Simulation summary

We ran LDA on r2SCAN+rVV10 geometries on a vacuum-separated Hf0.5Zr0.5O2 (100) slab containing 6 cation planes and constructed from the antipolar orthorhombic structure (space group Pbca) (indexed on a 10.0 × 5.2 × 5.1 Å cell, Hf and Zr in alternate planes, with 2 × (O added as a peroxide) on each face per 27 Å² cell) (remark: not checked against measurements) and found that its surface energy per unit area (mean of both faces, relative to the crystal and free O2 at 0 K) is 1.77 J/m^2, its energy measured from the monoclinic (P21/c) bulk and a reservoir of free O2 at 0 K is 515.9 meV per cation, its bulk energy difference ΔE, parent phase minus monoclinic (P21/c) phase is 26.8 meV per cation and its absolute value of the vacuum-level discontinuity across the film is 0.01 eV.
When the (4-1-30) facet of hexagonal Co (space group P63/mmc) (unreconstructed, terrace ending in a close pair of planes, vicinal to (10-10), lowest-energy edge termination in PBEsol, whose least coordinated atom is Co with 7 neighbours) is calculated with PBEsol (remark: not checked against measurements), the surface energy per unit area is 2.91 J/m^2. In experiments on Co (Fm-3m), the mean surface energy is 1.95 J/m² (solid-vapour, near melting point).
When a free-standing (001) slab of tetragonal (P42/nmc) HfO2 with 6 cation layers (indexed on a 3.6 × 3.6 × 5.2 Å cell, bare) is calculated with HSE06 on r2SCAN+rVV10 geometries (remark: not checked against measurements; it may have no barrier to the lower form; only metastable), the surface energy per unit area (mean of both faces) is 1.33 J/m^2, the total energy relative to the bulk m-phase (P21/c) is 506.2 meV per cation and the absolute value of the vacuum-level discontinuity across the film is 0.00 eV.